Computed values

When ScNb2Mn3 (P4/mmm) is calculated with r²SCAN, the average Bader volume of Sc is 13.2 Å3, the average Bader volume of Nb is 17.4 Å3 and the average Bader volume of Mn is 18.4 Å3.
When cubic CaCuAgIn (F-43m) is calculated with r²SCAN, the average Bader volume of Ca is 12.9 Å3, the average Bader volume of Cu is 19.8 Å3, the average Bader volume of Ag is 23.3 Å3 and the average Bader volume of In is 23.8 Å3.
When tetragonal Cu12GeSi3 (P4/mmm) is calculated with r²SCAN, the average Bader volume of Cu is 11.2 Å3, the average Bader volume of Ge is 14.8 Å3 and the average Bader volume of Si is 13.4 Å3.
We ran r²SCAN+rVV10 on C7H6O3S (P21/c) and found that its average Bader volume of C is 8.8 Å3, its average Bader volume of H is 5.7 Å3, its average Bader volume of O is 15.2 Å3 and its average Bader volume of S is 23.9 Å3.
We ran r²SCAN+rVV10 on monoclinic Ge(BF4)2 (C2) and found that its average Bader volume of Ge is 16.0 Å3, its average Bader volume of B is 1.0 Å3 and its average Bader volume of F is 13.6 Å3.
We ran r²SCAN on tetragonal Ba2SrIn (I-4) and found that its average Bader volume of Ba is 43.2 Å3, its average Bader volume of Sr is 36.5 Å3 and its average Bader volume of In is 71.9 Å3.
We ran r²SCAN+rVV10 on tetragonal BaCaRh2Ge2 (P4mm) and found that its average Bader volume of Ba is 32.7 Å3, its average Bader volume of Ca is 17.8 Å3, its average Bader volume of Rh is 19.1 Å3 and its average Bader volume of Ge is 27.3 Å3.
When trigonal SmH3 (P-3c1) is calculated with r²SCAN, the average Bader volume of Sm is 16.9 Å3 and the average Bader volume of H is 8.3 Å3.
When RaU2O7 (I41/amd) is calculated with r²SCAN, the average Bader volume of Ra is 27.7 Å3, the average Bader volume of U is 14.7 Å3 and the average Bader volume of O is 14.3 Å3.
When tetragonal CrMn2Ni9 (P4/mmm) is calculated with r²SCAN, the average Bader volume of Cr is 9.7 Å3, the average Bader volume of Mn is 10.0 Å3 and the average Bader volume of Ni is 11.5 Å3.
We ran r²SCAN+rVV10 on GaSn2Bi (R3m) and found that its average Bader volume of Ga is 20.7 Å3, its average Bader volume of Sn is 27.7 Å3 and its average Bader volume of Bi is 33.7 Å3.
We ran r²SCAN+rVV10 on triclinic RbCdGeP2 (P-1) and found that its average Bader volume of Rb is 27.8 Å3, its average Bader volume of Cd is 21.2 Å3, its average Bader volume of Ge is 17.2 Å3 and its average Bader volume of P is 30.9 Å3.
When LiNdTi2O6 (Pmc21) is calculated with r²SCAN, the average Bader volume of Li is 3.5 Å3, the average Bader volume of Nd is 15.0 Å3, the average Bader volume of Ti is 7.0 Å3 and the average Bader volume of O is 13.3 Å3.
When monoclinic Fr2PuTe3 (C2/m) is calculated with r²SCAN+rVV10, the average Bader volume of Fr is 46.0 Å3, the average Bader volume of Pu is 23.3 Å3 and the average Bader volume of Te is 51.7 Å3.
When rhombohedral NaLiPd2F6 (R3) is calculated with r²SCAN, the average Bader volume of Na is 7.9 Å3, the average Bader volume of Li is 3.2 Å3, the average Bader volume of Pd is 14.9 Å3 and the average Bader volume of F is 14.3 Å3.
When hexagonal YRh5 (P6/mmm) is calculated with r²SCAN, the average Bader volume of Y is 14.8 Å3 and the average Bader volume of Rh is 17.0 Å3.
When hexagonal Y6CoSb2 (P-62m) is calculated with r²SCAN+rVV10, the average Bader volume of Y is 20.2 Å3, the average Bader volume of Co is 36.6 Å3 and the average Bader volume of Sb is 41.8 Å3.
We ran r²SCAN on tetragonal B2SeS2 (I4_1md) and found that its average Bader volume of B is 4.8 Å3, its average Bader volume of Se is 27.8 Å3 and its average Bader volume of S is 21.0 Å3.
When monoclinic FrKSnO3 (C2/c) is calculated with r²SCAN, the average Bader volume of Fr is 37.7 Å3, the average Bader volume of K is 18.7 Å3, the average Bader volume of Sn is 12.3 Å3 and the average Bader volume of O is 17.2 Å3.
When tetragonal TiV4Fe5 (P4/mmm) is calculated with r²SCAN, the average Bader volume of Ti is 10.2 Å3, the average Bader volume of V is 10.7 Å3 and the average Bader volume of Fe is 15.1 Å3.
We ran r²SCAN on rhombohedral Ba3GeO5 (R3m) and found that its average Bader volume of Ba is 26.0 Å3, its average Bader volume of Ge is 8.6 Å3 and its average Bader volume of O is 17.7 Å3.
When BaAgScSe3 (P21/m) is calculated with r²SCAN+rVV10, the average Bader volume of Ag is 19.1 Å3, the average Bader volume of Ba is 26.6 Å3, the average Bader volume of Sc is 11.0 Å3 and the average Bader volume of Se is 32.2 Å3.
We ran r²SCAN+rVV10 on monoclinic CH6LiN5O5 (P2_1/c) and found that its average Bader volume of Li is 3.1 Å3, its average Bader volume of C is 5.5 Å3, its average Bader volume of O is 17.7 Å3, its average Bader volume of N is 12.2 Å3 and its average Bader volume of H is 1.8 Å3.
When CeNi5B2 (Immm) is calculated with r²SCAN, the average Bader volume of Ce is 17.2 Å3, the average Bader volume of Ni is 11.1 Å3 and the average Bader volume of B is 8.4 Å3.